First-principles data

| Formula | Space group | System | Method | Remark | Result |
|---|---|---|---|---|---|
| hexagonal gallium monosulfide | P-6m2 | As substituting for S (AsS), 2i site at (2/3, 1/3, 0.15) | r2SCAN+rVV10 with HSE06 band edges | - | zero phonon line (electron capture at charge 0) 1.89 eV; relaxation energy (electron capture at charge 0) 0.35 eV; mean phonon energy (electron capture at charge 0) 23 meV; lower bound on the Huang Rhys factor (electron capture at charge 0) 15.5; classical barrier to nonradiative capture (electron capture at charge 0) 1.71 eV; emission peak if radiative (electron capture at charge 0) 1.54 eV |
| hexagonal cadmium(II) sulfide | P6_3mc | interstitial S (S_{i}) | r2SCAN+rVV10 with HSE06 band edges | - | zero phonon line (electron capture at charge +1) 1.64 eV; relaxation energy (electron capture at charge +1) 0.45 eV; mean phonon energy (electron capture at charge +1) 33 meV; lower bound on the Huang Rhys factor (electron capture at charge +1) 13.6; classical barrier to nonradiative capture (electron capture at charge +1) 0.78 eV; emission peak if radiative (electron capture at charge +1) 1.19 eV |
| Mg2GeS4 | Pnma | Ge on Mg's site, site 4a at 0 0 0 | r2SCAN with HSE06 band edges | further charges may be stable | zero phonon line (electron capture at charge +1) 2.13 eV; relaxation energy (electron capture at charge +1) 0.50 eV; mean phonon energy (electron capture at charge +1) 35 meV; lower bound on the Huang Rhys factor (electron capture at charge +1) 14.1; classical barrier to nonradiative capture (electron capture at charge +1) 1.33 eV; emission peak if radiative (electron capture at charge +1) 1.63 eV |
| orthorhombic InSbS3 | Pnma | interstitial H (H_{i}) | r2SCAN+rVV10 with HSE06 band edges | - | zero phonon line (hole capture at charge -1) 1.68 eV; relaxation energy (hole capture at charge -1) 1.32 eV |